HISS predicts that SnMo3S2Se6 in P3m1 has a calculated band gap of 0.0 eV.

DFT-PBEsol predicts that LiAuPbTe2 in P2/c has a volume of 28 Å³/atom.